We ran ωB97M-V//r2SCAN+rVV10 on the reaction Ge-H* + Hf(NMe2)4 → Ge-NMe2* + HfH(NMe2)3 (ligand's swap with surface hydrogen) on Ge(100)-(2×1), with one H on each dimer atom (1.28 nm² cell) (remark: not checked against measurements) and found that its ΔE$_{ads}$ before reaction (negative if bound) is -0.79 eV, its reaction energy after desorption of the gaseous product, relative to the separated reactants is 0.84 eV, its ΔE$_{rxn}$ from the separated reactants to the separated products, at the most favourable site found is 0.75 eV, its reaction energy from separated reactants to adsorbed products, before desorption is -0.11 eV and its energy required to desorb the gaseous product is 0.96 eV.

We ran HSE06-D3(BJ)//r2SCAN+rVV10 with a CCSD(T) cluster correction on the etch step (*Si)(*SiH)2SiCl + HCl(g) → (*Si)(*SiH)SiCl2 + *SiH2 (HCl breaking the Si-Si chain bond) on Si(110), with one H on each top Si atom (1.25 nm² cell) (remark: not checked against measurements) and found that its energy of adsorption before reaction (negative = favourable) is -0.18 eV and its reaction energy ΔE$_{r}$ (product relative to isolated reactants) is 0.89 eV.

When the reaction Ge2H6(g) → Ge2H5* + H* (dissociative adsorption) at neighbouring atoms of two dimers in one row (bare Ge and bare Ge) on clean Si(001)-(2×1) (cell cross-section 2.36 nm² parallel to the surface) is calculated with HSE06-D3(BJ)//r2SCAN+rVV10 (remark: not checked against measurements), the ΔE$_{ads}$ before reaction (negative if bound) is -0.80 eV, the ΔE$_{rxn}$ from the separated reactants to the product is -1.96 eV and the energy of the product at the best site found, relative to the separated reactants is -2.12 eV.

When the reaction O-MoCl4* + AlHMe2 → O-MoHCl3* + AlMe2Cl (ligand swap with a co-reactant; following O-H* + MoCl5 → O-MoCl4* + HCl; the grafted Mo is bonded to one O of the surface) on α-cristobalite SiO2(101) with 4.9 single silanols per nm² (1.63 nm² cell) is calculated with HSE06-D3(BJ)//r2SCAN+rVV10 with a ωB97M-V cluster correction (remark: not checked against measurements), the ΔE$_{ads}$ before reaction (negative if bound) is -1.79 eV, the reaction energy after desorption of the gaseous product, relative to the separated reactants is -1.04 eV, the reaction energy from separated reactants to adsorbed products, before desorption is -2.18 eV and the energy required to desorb the gaseous product is 1.14 eV.

When the etch step (*C)3SiH + H2O(g) → (*C)3Si(OH) + H2(g) (H2O replacing H) on H-terminated 4H-SiC(0001) (one H per surface Si atom) (computational cell spanning 0.98 nm² in the surface plane) is calculated with HSE06-D3(BJ)//r2SCAN+rVV10 with a ωB97M-V cluster correction (remark: not checked against measurements; on the hexagonally stacked one of this polytype's two terraces), the energy of adsorption before reaction (negative = favourable) is -0.11 eV, the relative energy of the separated products (separated reactants = 0) is -0.90 eV, the reaction energy from separated reactants to adsorbed products is -0.95 eV and the E$_{des}$ of the gaseous product is 0.06 eV.

When the etch step (*N)2(*NH)SiBr + HF(g) → (*N)2SiBrF···*NH2 (HF adding across the Si-N back bond (to *NH)) on β-Si$_{3}$N$_{4}$(0001) with NH$_{2}$ and NH coverages of 6.0 and 6.0 nm⁻² (computational cell spanning 1.50 nm² in the surface plane) is calculated with rev-vdW-DF2//r2SCAN+rVV10 (remark: not checked against measurements), the energy of adsorption before reaction (negative = favourable) is -0.66 eV.